When Ga2In2Ca (space group P-3m1, no. 164) is calculated with r2SCAN, the near-Fermi-level density of states (DOS, window half-width ≈ 0.2 eV) is 0.331 states/eV per atom, the Drude ħω_p (rms average over x, y and z) is 4.498 eV, the Drude ħω_p (ab-plane component) is 4.284 eV, the unscreened plasma frequency along c is 4.897 eV, the orientation-averaged ρλ product is 19.82 10⁻¹⁶ Ω m² and the in-plane ρλ product is 20.98 10⁻¹⁶ Ω m².
We ran vdW-DF3-opt2 on Sc2GeTe (space group P63/mmc, no. 194) and found that its near-Fermi-level density of states (DOS, window half-width ≈ 0.2 eV) is 0.214 states/eV per atom.
When Co3Ta4 (space group P6/mmm, no. 191) is calculated with MS-PBEl, the near-Fermi-level density of states (DOS, window half-width ≈ 0.2 eV) is 0.833 states/eV per atom.
When NiK2Sr2O2Te2 (space group I4/mmm, no. 139) is calculated with PBEsol (remark: not the ground state), the near-Fermi-level density of states (DOS, window half-width ≈ 0.2 eV) is 0.417 states/eV per atom, the spin polarization near EF is -78.47 %, the polycrystalline shear modulus in the Voigt-Reuss-Hill approximation is 22.82 GPa, the E_Hill is 59.29 GPa, the C11 is 72.33 GPa and the C12 is 50.50 GPa.
We ran vdW-DF-cx on AlGaRu2 (space group P4/mmm, no. 123) and found that its near-Fermi-level density of states (DOS, window half-width ≈ 0.2 eV) is 0.825 states/eV per atom and its average Fermi velocity is 4.490 10⁵ m/s.
When InCu2BaS4 (space group I-42m, no. 121) is calculated with HSE06, the near-Fermi-level density of states (DOS, window half-width ≈ 0.2 eV) is 0.358 states/eV per atom.
We ran HSE12s on AlCo2La (space group R-3m, no. 166) (on the lattice of LaPd2Al) and found that its near-Fermi-level density of states (DOS, window half-width ≈ 0.2 eV) is 0.554 states/eV per atom, its spin polarization near EF is -16.73 % and its largest single-site spin moment (m_max) is 2.075 μ_B.
We ran BEEF-vdW on GaPdV (space group P-62m, no. 189) and found that its near-Fermi-level density of states (DOS, window half-width ≈ 0.2 eV) is 1.131 states/eV per atom, its spin polarization near EF is 24.12 % and its largest single-site spin moment (m_max) is 0.485 μ_B.